gaseous La(iPrCp)⁻, doublet, anion of: (isopropylcyclopentadienyl)lanthanum by B2GP-PLYP-D3(BJ)//ωB97X-D3(BJ) (remark: spin-contaminated) → electronic spin-state splitting E$_{quartet}$ − E$_{doublet}$ 0.50 eV
gas-phase dissociative electron attachment e⁻ + OSiMe3 → SiMe3⁻ + O, parent molecule: trimethylsiloxyl radical by PBE0-D3(BJ)//ωB97X-D3(BJ) (remark: not checked against measurements) → reaction threshold energy from thermochemistry at 0 K 4.12 eV
clean (100)-oriented TiN surface, TiCl4 adsorbed on a full inhibitor layer of acetylacetone (enol) (bound by Hacac → C5H7O2* + ½ H2; 3.4 per nm²), less one molecule per cell,, cell footprint 1.78 nm² by optB88-vdW//r2SCAN+rVV10 (remark: not checked against measurements; it binds more strongly between the inhibitors; the adsorbed precursor is ionized, so this holds only at about one per cell) → E$_{ads}$ of the molecule (negative = bound) -0.96 eV
gaseous HfCl(NH3)⁻, triplet, anion of: amminechlorohafnium by ωB97X-D3(BJ) (remark: a ground state's spin is unsure; more diffuse functions might bind the anion more) → charge on the Hf atom from Hirshfeld population analysis (HPA) -0.24 e, charge on the Cl atom from Hirshfeld population analysis (HPA) -0.34 e, net Hirshfeld charge on coordinated NH₃ -0.42 e, spin population (Hirshfeld) of the hafnium atom 1.24, spin population (Hirshfeld) of the chlorine atom 0.01, Hirshfeld spin population on coordinated ammonia 0.75
zinc blende AlN with Ga on 8.33% of the cation sites, stress-free, one quasi-random Al44Ga4N48 cell by r2SCAN+rVV10 → Al effective coordination number 4.0, mean bond length around Al 1.890 Å, Ga effective coordination number 4.0, mean bond length around Ga 1.944 Å, N effective coordination number 4.0, mean bond length around N 1.894 Å
CH$_3$CH(O)CH$_2$N(CH$_2$)CH$_2$ dissociation into CH$_3$CH(O)CH$_2$NCH$_2$ and CH$_2$ on the Ni-terminated (100) surface of δ-Ni$_2$Si (lattice axes b < a < c) by r2SCAN+rVV10//rev-vdW-DF2 (remark: not checked against measurements) → reaction energy with each species adsorbed separately 0.16 eV
the reaction CH2CH* → C2H2* + H* on Al/Ni-terminated NiAl(110) by optB88-vdW//rev-vdW-DF2 (remark: the same calculation in rev-vdW-DF2 missed its lab check) → activation energy (E$_a$) relative to the adsorbed reactant state 0.60 eV
pair of neutral Ne and W atoms in vacuum, most stable electronic state found, plus sign indicates excess positive charge on the W side by scalar-relativistic r2SCAN → electric dipole moment at an internuclear distance of 0.6 Å -2.08 D, electric dipole moment at an internuclear distance of 0.7 Å -2.16 D, electric dipole moment at an internuclear distance of 0.8 Å -2.71 D, electric dipole moment at an internuclear distance of 0.9 Å -3.02 D, electric dipole moment at an internuclear distance of 1 Å -2.81 D, electric dipole moment at an internuclear distance of 1.1 Å -2.46 D
amorphous Al$_2$O$_3$ with a surface OH density of 7.2 nm⁻², O atom (bonded to H and C; donating an H bond to O) of intact adsorbed acetic acid, at a coverage of 0.90/nm² by r2SCAN ΔSCF on r2SCAN+rVV10 geometries (remark: one small patch, and a learned potential made the glass; the surface is metastable, as it has a lower form) → O 1s XPS binding energy referred to the vacuum level of the surface before adsorption and calibrated to a single measured peak 539.12 eV, ΔBE(O 1s) vs. the substrate peak 3.09 eV, O 1s BE shift from the substrate line (initial-state part only) 2.34 eV, final-state contribution to the O 1s core-level shift relative to the substrate peak 0.75 eV
Zn-site-doped ZnO (P63mc, [Zr]/([Zr]+[Zn]) = 6.25%, N_Zr = 2.6×10²¹ cm⁻³), neutral dopants arranged periodically, fixed undoped r2SCAN cell, without spin-orbit interaction by TASK on r2SCAN geometries (remark: not checked against measurements) → Fermi level relative to the conduction band minimum in the rigid-band model of the undoped host with the same number of electrons 2.375 eV, D(E$_F$) for rigid bands of the pure host at matched electron density 4.8e+21 per eV per cm³
reaction NiO(g) → Ni(g) + O(g) by PBE0-D3(BJ)//ωB97X-D3(BJ) (remark: not checked against measurements; the double hybrid and the other functionals disagree) → BDE at 0 K 3.58 eV
cubic Cu in #225, unsupported 3.1-nm-thick nanosheet with (111) faces, made, slab of 15 atomic layers, ordered F adlayer (9 atoms/nm²) on the top surface, 300 K, transport along [10$\bar{1}$] by RPBE on rescaled r2SCAN geometries (remark: not checked against measurements) → G$_{ball}$/W 36.5 G₀/nm, conductance per unit cross-section in the ballistic limit 0.889 ×10¹⁵ S/m², specific ballistic conductance (G/A) divided by its bulk value 0.795, conductivity normalised by its bulk value at the same constant τ 0.647, G$_{bal}$/G$_{bal}$,clean along the same crystal direction 0.802